Computed values

| formula | space group | functional | second-order elastic constant C$_{44}$ [GPa] | VRH Poisson's ratio | aggregate compressional wave velocity V$_P$ [km/s] | polycrystalline shear wave velocity [km/s] | Θ$_D$ (elastic) [K] |
|---|---|---|---|---|---|---|---|
| Rh$_3$Cd | P6$_3$/mmc | GGA-PBEsol | 46.63 | 0.358 | 5.062 | 2.379 | 325.4 |